Calculated properties

At the r2SCAN meta-GGA level, triclinic Ba11SrLu23AgO48 in P1 shows a D_calc of 8.62 g/cc, an E_hull (compound itself excluded from the hull) of 57 meV atom⁻¹ and an E_coh of 6.55 eV/atom. Measurements on FeTe2 (Pnnm) find a density of 8.094 g/cm³ (300 K) and a cohesive energy of 3.02 eV per atom (atomization enthalpy at 298 K, from formation enthalpy). According to r²SCAN+rVV10, 1T-iron ditelluride in P-3m1 has a D_calc of 6.98 g/cc, an E_hull (compound itself excluded from the hull) of 63 meV atom⁻¹, an E_coh of 3.32 eV/atom and a density of states at the Fermi energy of 0.59 per eV per atom. According to r2SCAN meta-GGA, tetragonal titanium iron antimonide (TiFeSb) in P4/nmm has a D_calc of 7.03 g/cc, an E_hull (compound itself excluded from the hull) of 51 meV atom⁻¹, an E_coh of 4.28 eV/atom and a density of states at the Fermi energy of 0.44 per eV per atom. When LiAlO2 (R-3m) is measured, the density is 3.41 g/cm³ (α). According to r2SCAN meta-GGA, α-lithium aluminum oxide in R-3m has a D_calc of 3.42 g/cc, an E_hull (compound itself excluded from the hull) of -83 meV atom⁻¹ and an E_coh of 5.68 eV/atom. According to r2SCAN meta-GGA, L10 NiCu in P4/mmm has a D_calc of 9.32 g/cc, an E_hull (compound itself excluded from the hull) of 80 meV atom⁻¹, an E_coh of 4.19 eV/atom and a density of states at the Fermi energy of 0.92 per eV per atom. According to r²SCAN+rVV10, orthorhombic barium silver indium telluride (Ba2AgInTe3) in Cmce has a D_calc of 5.66 g/cc, an E_hull (compound itself excluded from the hull) of 131 meV atom⁻¹ and an E_coh of 3.73 eV/atom. At the r2SCAN meta-GGA level, Cu5AlS4 in I-4 shows a D_calc of 3.91 g/cc, an E_hull (compound itself excluded from the hull) of 146 meV atom⁻¹ and an E_coh of 3.86 eV/atom. According to r2SCAN meta-GGA, monoclinic V4Mn5Co intermetallic in P2/m has a D_calc of 7.06 g/cc, an E_hull (compound itself excluded from the hull) of 196 meV atom⁻¹, an E_coh of 3.98 eV/atom and a density of states at the Fermi energy of 0.70 per eV per atom. Measurements on NaPO3 (amorphous) find a density of 2.48 g/cm³ (metaphosphate glass). According to r2SCAN meta-GGA, Maddrell's salt (sodium metaphosphate) has a D_calc of 2.69 g/cc, an E_hull (compound itself excluded from the hull) of -71 meV atom⁻¹ and an E_coh of 5.00 eV/atom. At the r2SCAN meta-GGA level, orthorhombic BaTbCuTeS2 in Pnma shows a D_calc of 5.98 g/cc and an E_hull (compound itself excluded from the hull) of 20 meV atom⁻¹. At the r2SCAN meta-GGA level, Sr4In in Pbcm shows a D_calc of 3.21 g/cc, an E_hull (compound itself excluded from the hull) of 55 meV atom⁻¹, an E_coh of 2.14 eV/atom and a density of states at the Fermi energy of 0.57 per eV per atom. At the r2SCAN meta-GGA level, orthorhombic Sc2HfCo4Ge2Si2 in Immm shows a D_calc of 7.45 g/cc, an E_hull (compound itself excluded from the hull) of 40 meV atom⁻¹, an E_coh of 5.23 eV/atom and a density of states at the Fermi energy of 0.54 per eV per atom. According to r²SCAN+rVV10, monoclinic gallium tantalum fluoride (GaTaF6) in P2/c has a D_calc of 5.03 g/cc, an E_hull (compound itself excluded from the hull) of 34 meV atom⁻¹ and an E_coh of 5.16 eV/atom. At the r2SCAN meta-GGA level, cubic scandium cobalt germanide (Sc12Co6Ge) in Im-3 shows a D_calc of 4.53 g/cc, an E_hull (compound itself excluded from the hull) of 63 meV atom⁻¹, an E_coh of 4.49 eV/atom and a density of states at the Fermi energy of 0.41 per eV per atom. In the lab, PtCu (hongshiite, R-3m) shows a density of 15.63 g/cm³. According to DFT (PBEsol), PtCu in P-6m2 has a D_calc of 15.97 g/cc, an E_hull (compound itself excluded from the hull) of 22 meV atom⁻¹ and a density of states at the Fermi energy of 0.41 per eV per atom. According to r2SCAN meta-GGA, tetragonal yttrium aluminum sulfide (YAl3S6) in P4/ncc has a D_calc of 2.63 g/cc, an E_hull (compound itself excluded from the hull) of 47 meV atom⁻¹ and an E_coh of 4.76 eV/atom. According to r2SCAN meta-GGA, rhombohedral vanadium palladium carbide (V4Pd2C3) in R-3m has a D_calc of 7.68 g/cc, an E_hull (compound itself excluded from the hull) of 45 meV atom⁻¹, an E_coh of 6.01 eV/atom and a density of states at the Fermi energy of 0.65 per eV per atom. According to r2SCAN meta-GGA, Sr10PbBi4HfO24 in P-1 has a D_calc of 6.84 g/cc, an E_hull (compound itself excluded from the hull) of 9 meV atom⁻¹ and an E_coh of 4.95 eV/atom. At the r2SCAN meta-GGA level, Y3Ni11 in Fm-3m shows a D_calc of 7.61 g/cc, an E_hull (compound itself excluded from the hull) of 113 meV atom⁻¹, an E_coh of 4.75 eV/atom and a density of states at the Fermi energy of 0.62 per eV per atom. According to r2SCAN meta-GGA, orthorhombic yttrium nickel germanide (Y2NiGe3) in Fddd has a D_calc of 6.41 g/cc, an E_hull (compound itself excluded from the hull) of -2 meV atom⁻¹, an E_coh of 4.91 eV/atom and a density of states at the Fermi energy of 0.41 per eV per atom. According to r2SCAN meta-GGA, rhombohedral tantalum cadmium carbide (Ta3Cd2C2) in R-3m has a D_calc of 12.53 g/cc, an E_coh of 6.32 eV/atom and a density of states at the Fermi energy of 0.437 per eV per atom. According to r2SCAN meta-GGA, monoclinic holmium cobalt iodide (Ho3CoI3) in P2_1/m has a D_calc of 7.16 g/cc, an E_hull (compound itself excluded from the hull) of -2 meV atom⁻¹ and a density of states at the Fermi energy of 0.31 per eV per atom. At the r2SCAN meta-GGA level, orthorhombic strontium thioaluminate in Cccm shows a D_calc of 2.25 g/cc, an E_hull (compound itself excluded from the hull) of 762 meV atom⁻¹ and an E_coh of 3.91 eV/atom. According to r2SCAN meta-GGA, ThMg2 in Fd-3m has a D_calc of 5.95 g/cc, an E_hull (compound itself excluded from the hull) of 4 meV atom⁻¹, an E_coh of 3.12 eV/atom and a density of states at the Fermi energy of 0.84 per eV per atom.